Computed values

At the r²SCAN level, SnSi9 (C2/m) shows a density of 2.89 g/cm³, an energy above competing phases of 54 meV/atom and a cohesive energy of 4.47 eV/atom.
At the r2SCANh level, Nd₃Cu₃Sb₄ (I4̄3d, #220) shows a density of 7.98 g/cm³ and an energy above competing phases of -10 meV/atom.
According to r²SCAN, BaAuSi (P63/mmc) has a density of 7.38 g/cm³, an energy above competing phases of 49 meV/atom, a cohesive energy of 4.04 eV/atom and a states at Fermi level of 0.70 per eV per atom.
According to r²SCAN, Ti₂Ni₄Pd₅Zn (P4/mmm, #123) has a density of 9.73 g/cm³, an energy above competing phases of 59 meV/atom, a cohesive energy of 4.60 eV/atom and a states at Fermi level of 0.61 per eV per atom.
At the r2SCAN+rVV10 level, Cs3Sr2Ta3O10 (P21/m) shows a density of 5.16 g/cm³, an energy above competing phases of 2 meV/atom, a cohesive energy of 6.24 eV/atom and a states at Fermi level of 0.15 per eV per atom.
At the r²SCAN level, LiYO₂ (R3̄m, #166) shows a density of 3.53 g/cm³, an energy above competing phases of 117 meV/atom and a cohesive energy of 5.90 eV/atom. As measured, LiYO2 (phase not stated) has a density of 4.12 g/cm³.
According to r2SCAN+rVV10, Al2TeSe2 (Cc) has a density of 4.19 g/cm³, an energy above competing phases of 46 meV/atom and a cohesive energy of 3.89 eV/atom.
At the r²SCAN level, BaAl₃Si (P4/mmm, #123) shows a density of 3.54 g/cm³, an energy above competing phases of 55 meV/atom, a cohesive energy of 3.77 eV/atom and a states at Fermi level of 0.29 per eV per atom.
According to r²SCAN, MgGa2Te4 (I-4) has a density of 4.89 g/cm³, an energy above competing phases of -7 meV/atom and a cohesive energy of 2.95 eV/atom.
According to r²SCAN, Cd₂P₅ (F4̄3m, #216) has a density of 4.07 g/cm³, an energy above competing phases of 46 meV/atom and a cohesive energy of 2.86 eV/atom.
At the r²SCAN level, NiCoTe₂ (P3̄m1, #164) shows a density of 8.31 g/cm³, an energy above competing phases of 114 meV/atom, a cohesive energy of 3.54 eV/atom and a states at Fermi level of 0.73 per eV per atom.
At the r²SCAN level, Mo4Cr4Tc4Si23 (P1) shows a density of 6.05 g/cm³, an energy above competing phases of 45 meV/atom and a cohesive energy of 5.21 eV/atom.
At the r²SCAN level, wurtzite beryllium selenide shows a density of 4.24 g/cm³, an energy above competing phases of 7 meV/atom and a cohesive energy of 4.09 eV/atom. Measurements on BeSe (F-43m) find a cohesive energy of 725 kJ/mol (heats of formation). Measurements on BeSe (sphalerite, F-43m) find a density of 4.315 g/cm³.
At the r²SCAN level, Y15Ge32 (P321) shows a density of 5.89 g/cm³, an energy above competing phases of 50 meV/atom, a cohesive energy of 4.57 eV/atom and a states at Fermi level of 0.24 per eV per atom.
At the r2SCAN+rVV10 level, Sn5O8 (Pca21) shows a density of 6.67 g/cm³, an energy above competing phases of 35 meV/atom and a cohesive energy of 4.85 eV/atom.
At the r2SCAN+U+rVV10 level, Ni₃(Se₂O₇)(SeO₄)₂ (Cmcm, #63) shows a density of 4.43 g/cm³ and an energy above competing phases of 28 meV/atom.